First-principles data

formula & symmetry & theory & result \\
\hline
BaMn2As2 & I4/mmm & r2SCAN & me* in the ab plane 0.29 m_0; c-axis electron effective mass 0.97 m_0 \\
C8H19NO8 & #2 & r2SCAN+rVV10 & me* along a 6.9 m_0; conduction-band effective mass at 5° to the b direction 23 m_0 \\
Li4SnRuO6 & #5 & r2SCAN & electron mass parallel to the b-axis 3.1 m_0; electron effective mass at 3° from the a axis 5.8 m_0; electron mass 3° off the ab-plane normal 13 m_0 \\
Lu2SnAt2 & #166 & r2SCAN+rVV10 & me* in the ab plane 0.23 m_0; c-axis electron effective mass 41 m_0 \\
In5As3S3 & #25 & r2SCAN+rVV10 & me* along a 0.091 m_0; c-axis electron effective mass 0.13 m_0; electron mass parallel to the b-axis 0.14 m_0 \\
Cs3Mg2Br5Cl2 & I4/mmm & r2SCAN+rVV10 & me* in the ab plane 0.35 m_0; c-axis electron effective mass 1.4 m_0 \\
Mn2GeO4 & Pnma & r2SCAN+U & c-axis electron effective mass 0.35 m_0; electron mass parallel to the b-axis 0.39 m_0; me* along a 0.40 m_0 \\
Ba4MnN4 & #2 & r2SCAN & electron mass 2° off the [011] direction 0.40 m_0; electron effective mass at 2° from the normal to the bc plane 1.9 m_0; electron mass 17° off the [01−1] direction 4.4 m_0 \\
Ba4SrU3O12 & #5 & r2SCAN+U & electron effective mass at 2° from the a axis 1.3 m_0; electron mass parallel to the b-axis 7.5 m_0; electron mass 2° off the ab-plane normal 12 m_0 \\
PbMgCdO4 & #74 & r2SCAN & c-axis electron effective mass 0.22 m_0; me* along a 0.24 m_0; electron mass parallel to the b-axis 0.26 m_0 \\
BiIn2Te4 & #87 & r2SCAN+rVV10 & me* in the ab plane 0.54 m_0; c-axis electron effective mass 0.86 m_0 \\
Sc2S3 (discandium trisulfide) & #15 & r2SCAN & electron mass 3° off the [101] direction 0.31 m_0; electron mass parallel to the b-axis 0.39 m_0; electron mass 2° off the [10−1] direction 1.9 m_0 \\